{"formula": "reaction 3 MoO2Br2(g) + 2 Si2H6(g) → Mo(s) + 2 MoOBr3(g) + 4 SiO(g) + 6 H2(g)", "xc": "RPBE//rev-vdW-DF2", "remark": "this method missed its lab check, putting depositions too far uphill", "ZPE-uncorrected reaction energy (electronic energies only) [eV]": 5.99, "reaction free energy at 200 °C with each gas at 1 bar [eV]": 1.29, "reaction free energy at 300 °C with each gas at 1 bar [eV]": 0.39, "reaction free energy at 400 °C with each gas at 1 bar [eV]": -0.51}